Within r²SCAN, a Zn atom (with a share of the trapped electrons; neighbours O at 2.03, 2.04, 2.09 and 2.26 Å; nearest metal In at 2.64 Å; 1.91 Å from the defect) at an O vacancy (charge 0; the missing O was bonded to 1 In, 1 Ga and 2 Zn; nearest metals In at 1.7 Å, Zn at 1.9 Å, Zn at 2.1 Å, Ga at 2.6 Å and In at 3.3 Å) in amorphous-phase InGaZnO₄ (remark: such values missed their lab check; a learned potential made the glass) is found to have a quadrupole coupling C_Q of ⁶⁷Zn of -12.8 MHz and a field-gradient asymmetry η of 0.74. gaseous PdBr (name: palladium monobromide) was studied in CCSD(T)//ωB97X-D3(BJ) (remark: not checked against measurements), where its vertical electron affinity equals 2.21 eV, its adiabatic electron affinity equals 2.21 eV and its anion vertical detachment energy equals 2.24 eV. Within B2GP-PLYP-D3(BJ)//ωB97X-D3(BJ), the formation of the RhF(NH₂)⁺/F⁻ ion pair in electron collisions with free RhF₂(NH₂) molecules (remark: not checked against measurements; a ground state's spin is unsure; spin-contaminated) is found to have a thermochemical threshold energy at 0 K of 9.34 eV. Within r²SCAN, rhombohedral Sr₂Au₆Ga₃ [R-3c] (cell and coordinates from the r²SCAN meta-GGA) is found to have a mean Fermi velocity of 6.32 ×10⁵ m/s. Rh at a substitutional site (Rh_{Ru}) in hcp Ru was studied in RPBE (remark: the same calculation in PBEsol missed its lab check), where its relaxation volume equals 0.2 Å³, its slope of the formation energy with tensile biaxial strain in the (001) plane equals -4 meV/% and its slope of the formation energy with tensile strain under uniaxial stress along [100] equals -1 meV/%. Within one-shot HSE06 on r2SCAN+rVV10 orbitals and geometries, a free-standing HfO₂ slab (parent phase: monoclinic P21/c, orientation: (100), cation layers: 6) (2 Cl in place of one O, substitution density 1 per 27 Å² on each surface) (remark: this method missed its lab check; the k-mesh can miss a band edge) is found to have an ionisation energy (from the bulk band edge, mean of both faces) of 9.36 eV. Within PBE0-D3(BJ)//ωB97X-D3(BJ), the gas-phase dissociative electron attachment e⁻ + Ga(NEt2)3 → Ga(NEt2)2⁻ + NEt2 (remark: not checked against measurements) is found to have a thermochemical threshold energy at 0 K of 1.48 eV. a free pair of neutral rhenium and platinum atoms (best candidate found for the electronic ground state) was studied in scalar-relativistic r2SCAN, where its energy of the next electron configuration found above the lowest (0.45 Å apart) equals 0.15 eV, its energy of the next electron configuration found above the lowest (0.6 Å apart) equals 0.62 eV, its energy of the next electron configuration found above the lowest (0.7 Å apart) equals 0.29 eV, its energy of the next electron configuration found above the lowest (0.8 Å apart) equals 0.76 eV, its energy of the next electron configuration found above the lowest (0.9 Å apart) equals 0.80 eV and its energy of the next electron configuration found above the lowest (1 Å apart) equals 0.59 eV. Within r2SCAN+rVV10, the Sr₂HfO₄ member of the Ruddlesden-Popper homologous series ((001) film under -2% biaxial strain, Pbca, axes of the ideal Ruddlesden-Popper cell with a ≤ b) (remark: this method missed its lab check; r2SCAN+rVV10 missed a lab check of how strain shifts anatase's soft mode) is found to have a soft-mode frequency along a of 81 cm-1, a soft-mode frequency along b of 81 cm-1, a soft-mode frequency along c of 177 cm-1, a soft-mode share of the ionic permittivity along a of 0.19, a soft-mode share of the ionic permittivity along b of 0.19 and a soft-mode share of the ionic permittivity along c of 0.11. Within optB86b-vdW, a 4-layer stack of WSi2N4 in AbBcBbA BcCaCcB AbBcBbA BcCaCcB stacking (sites lettered from the bottom, anions in capitals) (remark: not checked against measurements) is found to have a valence band maximum relative to the vacuum above of -5.140 eV and a conduction band minimum relative to the vacuum above of -3.233 eV. Within PBE0-D3(BJ)/SMD//B3LYP-D4, the Si(NHSiH₃)(NH₂)₂-NHSiH₃ + H2O reaction in aqueous solution (Si–N cleavage, silicon nitride cluster model) (model with 3 extra explicit waters, reacting associatively in pure water) (remark: this method missed its lab check; ωB97M-V's Si-N barriers are far below those from measured etch rates) is found to have a Gibbs energy barrier at 25 °C (largest rise from the reactants or any minimum reached first) of 74.7 kJ/mol and a log10 of the Eyring rate per bond in s⁻¹ (25 °C, in pure water) of -0.3. H2O adsorbed on a full inhibitor layer of aniline (bound by aniline + OH* → C6H6N* + H2O; 2.7 per nm²) on amorphous MoO₃ with 4.1 × 10¹⁴ OH/cm² (model of Mo native oxide) (1.46 nm² surface unit cell) was studied in r2SCAN+rVV10 (remark: one patch of a glass that a learned potential made), where its change in the cell's dipole moment on adsorption (positive if its positive end points outward) equals 0.06 e Å, its zero-point correction to the adsorption energy equals 0.11 eV and its harmonic entropy of adsorption (250 °C, 1 bar) equals -150 J/(mol K). The band of the umbrella of CH3 bonded to Si (3 modes per cell) at the reacting site after the step Si-H* + SiMe3(NMe2) → Si-SiMe3* + HNMe2 on hydrogen-terminated Si-face 4H-SiC(0001) surface (one H on each surface Si) (1.0 nm² supercell) was studied in r2SCAN+rVV10 (remark: the product may have lower forms), where its harmonic wavenumber (intensity-weighted mean) equals 1260 cm-1 and its harmonic wavenumber with D in place of H equals 988 cm-1. An O atom (in CO; bonded to C; one of 2 alike) of reacted Mo(CO)6 (split into C4MoO4 (on Ir) and 2 × CO (on Ir)) on adsorbate-free Ir(111) (0.98 nm⁻² coverage) was studied in PBEsol ΔSCF on r2SCAN+rVV10 geometries (remark: not checked against measurements; other products may be lower), where its core-level O 1s binding-energy shift (relative to O bonded to C in gaseous hexacarbonylmolybdenum, after adding the adsorbate-free surface's work function) equals -2.07 eV. The reaction C5H7O2* + H2 → Hacac + H* at a full inhibitor layer of acetylacetone (enol) (bound by Hacac + OH* → C5H7O2* + H2O; 3.6 per nm²) on amorphous Al2O3 with 7.2 OH per nm² (1.11 nm² cell) was studied in ωB97M-V//r2SCAN+rVV10 (remark: r2SCAN+rVV10 missed its lab check on layers' densities and losses; one patch of a glass that a learned potential made; the slab has a lower form), where its activation barrier (from the adsorbed state) equals 1.78 eV, its transition-state energy (relative to the separated reactants) equals 1.61 eV, its reaction energy (from the separated reactants to the adsorbed products) equals 1.55 eV, its reaction energy (from the separated reactants to the separated products) equals 2.35 eV and its desorption energy of the gaseous product equals 0.79 eV. Within r²SCAN, H_i defect in amorphous In-Ga-Zn oxide, cation ratio In:Ga:Zn = 3:1:2 (Fermi level at the conduction band edge, relative to ½H₂) (remark: a learned potential made the glass; not checked against measurements) is found to have a standard deviation over samples of the formation energy at the most stable site (charge +1) of 0.15 eV and a standard deviation over samples of the formation energy at the most stable site (charge -1, counting only the hydride at -1) of 0.21 eV.